Computed values

At the scalar-relativistic r²SCAN level, the V–Rb pair (neutral atoms, isolated) (lowest electronic state found, spin-unrestricted) shows an expectation value of the S² operator with the atoms 1.2 Å apart of 6.01, an expectation value of the S² operator with the atoms 1.3 Å apart of 6.01, an expectation value of the S² operator with the atoms 1.4 Å apart of 6.02, an expectation value of the S² operator with the atoms 1.5 Å apart of 6.03, an expectation value of the S² operator with the atoms 1.6 Å apart of 6.05 and an expectation value of the S² operator with the atoms 1.8 Å apart of 6.12.
According to scalar-relativistic r²SCAN, the Mg–In pair (neutral atoms, isolated) (lowest electronic state found, spin-unrestricted) has an expectation value of the S² operator with the atoms 1.1 Å apart of 3.75, an expectation value of the S² operator with the atoms 1.2 Å apart of 3.75, an expectation value of the S² operator with the atoms 1.3 Å apart of 3.75, an expectation value of the S² operator with the atoms 1.4 Å apart of 3.75, an expectation value of the S² operator with the atoms 1.5 Å apart of 3.75 and an expectation value of the S² operator with the atoms 1.6 Å apart of 3.75.
At the scalar-relativistic r²SCAN level, the La–Hf pair (neutral atoms, isolated) (lowest electronic state found, spin-unrestricted) shows an expectation value of the S² operator with the atoms 0.4 Å apart of 0.75, an expectation value of the S² operator with the atoms 0.45 Å apart of 0.75, an expectation value of the S² operator with the atoms 0.5 Å apart of 0.75, an expectation value of the S² operator with the atoms 0.6 Å apart of 0.75, an expectation value of the S² operator with the atoms 0.7 Å apart of 1.79 and an expectation value of the S² operator with the atoms 0.8 Å apart of 0.98.
According to scalar-relativistic r²SCAN, an isolated pair of neutral Fe and W atoms (lowest electronic state found, spin-unrestricted) has an expectation value of the S² operator with the atoms 0.3 Å apart of 6.03, an expectation value of the S² operator with the atoms 0.35 Å apart of 6.01, an expectation value of the S² operator with the atoms 0.4 Å apart of 6.03, an expectation value of the S² operator with the atoms 0.45 Å apart of 6.01, an expectation value of the S² operator with the atoms 0.5 Å apart of 6.01 and an expectation value of the S² operator with the atoms 0.6 Å apart of 6.01.
According to scalar-relativistic r²SCAN, the Cl–Hg pair (neutral atoms, isolated) (lowest electronic state found, spin-unrestricted) has an expectation value of the S² operator with the atoms 1.3 Å apart of 0.76, an expectation value of the S² operator with the atoms 1.4 Å apart of 0.76, an expectation value of the S² operator with the atoms 1.5 Å apart of 0.76, an expectation value of the S² operator with the atoms 1.6 Å apart of 0.76, an expectation value of the S² operator with the atoms 1.8 Å apart of 0.76 and an expectation value of the S² operator with the atoms 2 Å apart of 0.76.
At the scalar-relativistic r²SCAN level, the F–Ca pair (neutral atoms, isolated) (lowest electronic state found, spin-unrestricted) shows an expectation value of the S² operator with the atoms 1.5 Å apart of 0.75 and an expectation value of the S² operator with the atoms 1.6 Å apart of 0.75.
At the scalar-relativistic r²SCAN level, the Co–Mo pair (neutral atoms, isolated) (lowest electronic state found, spin-unrestricted) shows an expectation value of the S² operator with the atoms 1.2 Å apart of 3.77, an expectation value of the S² operator with the atoms 1.3 Å apart of 3.76, an expectation value of the S² operator with the atoms 1.4 Å apart of 3.77, an expectation value of the S² operator with the atoms 1.5 Å apart of 3.77, an expectation value of the S² operator with the atoms 1.6 Å apart of 3.77 and an expectation value of the S² operator with the atoms 1.8 Å apart of 3.86.
According to scalar-relativistic r²SCAN, an isolated neutral Ti–Ti atom pair (lowest electronic state found, spin-unrestricted) has an expectation value of the S² operator with the atoms 1.8 Å apart of 2.01.
According to scalar-relativistic r²SCAN, the N–P pair (neutral atoms, isolated) (lowest electronic state found, spin-unrestricted) has an expectation value of the S² operator with the atoms 0.8 Å apart of 0.00, an expectation value of the S² operator with the atoms 0.9 Å apart of 0.00, an expectation value of the S² operator with the atoms 1 Å apart of 0.00, an expectation value of the S² operator with the atoms 1.1 Å apart of 0.00, an expectation value of the S² operator with the atoms 1.2 Å apart of 0.00 and an expectation value of the S² operator with the atoms 1.3 Å apart of 0.00.
At the scalar-relativistic r²SCAN level, the Mg–Ir pair (neutral atoms, isolated) (lowest electronic state found, spin-unrestricted) shows an expectation value of the S² operator with the atoms 0.25 Å apart of 0.75, an expectation value of the S² operator with the atoms 0.3 Å apart of 0.75, an expectation value of the S² operator with the atoms 0.35 Å apart of 0.76, an expectation value of the S² operator with the atoms 0.4 Å apart of 0.76, an expectation value of the S² operator with the atoms 0.45 Å apart of 0.76 and an expectation value of the S² operator with the atoms 0.5 Å apart of 0.76.
According to scalar-relativistic r²SCAN, an isolated pair of neutral Fe and Pb atoms (lowest electronic state found, spin-unrestricted) has an expectation value of the S² operator with the atoms 0.8 Å apart of 2.01, an expectation value of the S² operator with the atoms 0.9 Å apart of 2.02, an expectation value of the S² operator with the atoms 1 Å apart of 2.02, an expectation value of the S² operator with the atoms 1.1 Å apart of 6.01, an expectation value of the S² operator with the atoms 1.2 Å apart of 2.61 and an expectation value of the S² operator with the atoms 1.3 Å apart of 0.61.
According to scalar-relativistic r²SCAN, the Al–Sr pair (neutral atoms, isolated) (lowest electronic state found, spin-unrestricted) has an expectation value of the S² operator with the atoms 0.5 Å apart of 0.76, an expectation value of the S² operator with the atoms 0.6 Å apart of 0.75, an expectation value of the S² operator with the atoms 0.7 Å apart of 0.75, an expectation value of the S² operator with the atoms 0.8 Å apart of 3.77, an expectation value of the S² operator with the atoms 0.9 Å apart of 3.79 and an expectation value of the S² operator with the atoms 1 Å apart of 3.80.
According to scalar-relativistic r²SCAN, the H–Na pair (neutral atoms, isolated) (lowest electronic state found, spin-unrestricted) has an expectation value of the S² operator with the atoms 0.6 Å apart of 0.00, an expectation value of the S² operator with the atoms 0.7 Å apart of 0.00, an expectation value of the S² operator with the atoms 0.8 Å apart of 0.00, an expectation value of the S² operator with the atoms 0.9 Å apart of 0.00, an expectation value of the S² operator with the atoms 1 Å apart of 0.00 and an expectation value of the S² operator with the atoms 1.1 Å apart of 0.00.
According to scalar-relativistic r²SCAN, the P–Sc pair (neutral atoms, isolated) (lowest electronic state found, spin-unrestricted) has an expectation value of the S² operator with the atoms 0.45 Å apart of 2.01, an expectation value of the S² operator with the atoms 0.5 Å apart of 2.01, an expectation value of the S² operator with the atoms 0.6 Å apart of 2.01, an expectation value of the S² operator with the atoms 0.7 Å apart of 2.01, an expectation value of the S² operator with the atoms 0.8 Å apart of 12.04 and an expectation value of the S² operator with the atoms 0.9 Å apart of 2.03.
At the scalar-relativistic r²SCAN level, the In–Lu pair (neutral atoms, isolated) (lowest electronic state found, spin-unrestricted) shows an expectation value of the S² operator with the atoms 1.5 Å apart of 2.02, an expectation value of the S² operator with the atoms 1.6 Å apart of 2.02, an expectation value of the S² operator with the atoms 1.8 Å apart of 2.02, an expectation value of the S² operator with the atoms 2 Å apart of 2.09, an expectation value of the S² operator with the atoms 2.2 Å apart of 2.13 and an expectation value of the S² operator with the atoms 2.4 Å apart of 2.14.
According to scalar-relativistic r²SCAN, an isolated pair of neutral Zr and Rh atoms (lowest electronic state found, spin-unrestricted) has an expectation value of the S² operator with the atoms 1.3 Å apart of 0.76, an expectation value of the S² operator with the atoms 1.4 Å apart of 0.76, an expectation value of the S² operator with the atoms 1.5 Å apart of 0.77, an expectation value of the S² operator with the atoms 1.6 Å apart of 0.78, an expectation value of the S² operator with the atoms 1.8 Å apart of 0.90 and an expectation value of the S² operator with the atoms 2 Å apart of 0.87.